DFT results

MoV3N4 (P-6m2) | r²SCAN | theoretical density: 7.12 g/cc | decomposition energy (negative if stable): 6 meV/atom | cohesive energy Ec: 6.00 eV atom⁻¹ | total DOS at the Fermi energy: 0.29 per eV per atom
scandium monoselenide (P63/mmc) | r²SCAN | theoretical density: 5.05 g/cc | decomposition energy (negative if stable): -48 meV/atom | cohesive energy Ec: 5.11 eV atom⁻¹ | total DOS at the Fermi energy: 0.45 per eV per atom
B-type lutetium oxide | r²SCAN | theoretical density: 10.28 g/cc | decomposition energy (negative if stable): 43 meV/atom | cohesive energy Ec: 7.25 eV atom⁻¹; vs experiment: Lu2O3 (cubic, Ia-3): density = 9.42 g/cm³ (293 K)
InDyI3Br (P21/c) | r²SCAN+rVV10 | theoretical density: 5.10 g/cc
Cs2TlCuVTe4 (Pna21) | r²SCAN | theoretical density: 5.31 g/cc | decomposition energy (negative if stable): 10 meV/atom | cohesive energy Ec: 3.07 eV atom⁻¹
Zn2HgSb3 (Pbca) | r²SCAN | theoretical density: 7.39 g/cc | decomposition energy (negative if stable): 51 meV/atom | cohesive energy Ec: 1.86 eV atom⁻¹
HgRb2Ge (Cmcm) | r²SCAN+rVV10 | theoretical density: 5.12 g/cc | decomposition energy (negative if stable): 18 meV/atom | cohesive energy Ec: 1.84 eV atom⁻¹
gamma-magnesium orthosilicate | r²SCAN | theoretical density: 3.57 g/cc | decomposition energy (negative if stable): 55 meV/atom | cohesive energy Ec: 5.80 eV atom⁻¹; vs experiment: density = 3.563 g/cm³ (ringwoodite)
VAlMg2N4 (I-4) | r²SCAN+rVV10 | theoretical density: 3.28 g/cc | decomposition energy (negative if stable): 42 meV/atom | cohesive energy Ec: 5.21 eV atom⁻¹
Re2AlO6 (P42/mnm) | r²SCAN | theoretical density: 9.12 g/cc | decomposition energy (negative if stable): 24 meV/atom | cohesive energy Ec: 6.08 eV atom⁻¹ | total DOS at the Fermi energy: 0.10 per eV per atom
SnZrF6 (R-3) | r²SCAN+rVV10 | theoretical density: 4.07 g/cc | decomposition energy (negative if stable): 106 meV/atom | cohesive energy Ec: 5.19 eV atom⁻¹; vs experiment: SnZrF6 (phase not stated): density = 4.21 g/cm³ (298 K)
Y3SbTe2 (Immm) | r²SCAN+rVV10 | theoretical density: 6.11 g/cc | decomposition energy (negative if stable): 5 meV/atom | cohesive energy Ec: 5.01 eV atom⁻¹ | total DOS at the Fermi energy: 0.47 per eV per atom
iron(II) titanate (Pna21) | r²SCAN+U | theoretical density: 4.93 g/cc; vs experiment: FeTiO3 (ilmenite, R-3): density = 4.7 g/cm³ (from specific gravity)
RhCoP (F-43m) | r²SCAN | theoretical density: 8.47 g/cc | decomposition energy (negative if stable): 54 meV/atom | cohesive energy Ec: 5.11 eV atom⁻¹ | total DOS at the Fermi energy: 0.39 per eV per atom
TlCsCl2 (Fm-3m) | r²SCAN | theoretical density: 5.29 g/cc | decomposition energy (negative if stable): 28 meV/atom
lithium metavanadate (C2/c) | r²SCAN | theoretical density: 2.73 g/cc | decomposition energy (negative if stable): -7 meV/atom | cohesive energy Ec: 5.48 eV atom⁻¹; vs experiment: density = 3.0005 g/cm³ (monoclinic)
Ga3O3(BO3) (P63/m) | r²SCAN | theoretical density: 5.18 g/cc | decomposition energy (negative if stable): 35 meV/atom | cohesive energy Ec: 5.31 eV atom⁻¹
MgCu12Y2O16 (Fm-3) | r²SCAN+U | theoretical density: 6.06 g/cc | decomposition energy (negative if stable): 96 meV/atom
Sr3Ge2N2 (P21/m) | r²SCAN+rVV10 | theoretical density: 4.69 g/cc | decomposition energy (negative if stable): -7 meV/atom | cohesive energy Ec: 4.22 eV atom⁻¹ | total DOS at the Fermi energy: 0.15 per eV per atom
Ga4OSe4 (Amm2) | r²SCAN | theoretical density: 4.67 g/cc | decomposition energy (negative if stable): 55 meV/atom | cohesive energy Ec: 3.60 eV atom⁻¹
GeO2 (I41/amd) | r²SCAN | theoretical density: 5.60 g/cc | decomposition energy (negative if stable): 83 meV/atom | cohesive energy Ec: 4.92 eV atom⁻¹; vs experiment: GeO2 (tetragonal, P42/mnm): density = 6.3 g/cm³, cohesive energy = 4.9919 eV per atom (0 K)
Pt3Te4 (R3m) | r²SCAN+rVV10 | theoretical density: 10.57 g/cc | decomposition energy (negative if stable): 22 meV/atom | cohesive energy Ec: 4.44 eV atom⁻¹ | total DOS at the Fermi energy: 0.33 per eV per atom
WMoTe2S2 (Pmma) | r²SCAN+rVV10 | theoretical density: 7.56 g/cc | decomposition energy (negative if stable): 49 meV/atom | cohesive energy Ec: 4.80 eV atom⁻¹
InS2 (R3m) | rev-vdW-DF2 | theoretical density: 4.58 g/cc | decomposition energy (negative if stable): 347 meV/atom | total DOS at the Fermi energy: 0.84 per eV per atom
Fe7Ga4Al20 (Pm-3) | GGA-PBEsol | theoretical density: 4.65 g/cc | decomposition energy (negative if stable): 11 meV/atom
Ir5In3S12 (C2/c) | r²SCAN+rVV10 | theoretical density: 6.97 g/cc | decomposition energy (negative if stable): 41 meV/atom | cohesive energy Ec: 4.69 eV atom⁻¹
Ba3WO6 (P-1) | r²SCAN+U | theoretical density: 6.93 g/cc | decomposition energy (negative if stable): 12 meV/atom
Al7Ni6MgTb2Si2 (Cmmm) | GGA-PBEsol | theoretical density: 5.88 g/cc | total DOS at the Fermi energy: 0.37 per eV per atom
Li2TiO2 (P63/mmc) | r²SCAN | theoretical density: 3.72 g/cc | decomposition energy (negative if stable): 107 meV/atom | cohesive energy Ec: 4.94 eV atom⁻¹
MgXe2F16As2 (Pbam) | r²SCAN+rVV10 | theoretical density: 3.70 g/cc | decomposition energy (negative if stable): -4 meV/atom | cohesive energy Ec: 3.14 eV atom⁻¹
monoclinic hafnium oxide | r²SCAN | theoretical density: 10.10 g/cc | decomposition energy (negative if stable): -389 meV/atom | cohesive energy Ec: 7.82 eV atom⁻¹; vs experiment: density = 10.3 g/cm³ (monoclinic, powder), cohesive energy = 7.6959 eV per atom (monoclinic, 0 K)
Al2In4AgLi5Te12 (C2) | r²SCAN | theoretical density: 4.67 g/cc | decomposition energy (negative if stable): 1 meV/atom | cohesive energy Ec: 3.02 eV atom⁻¹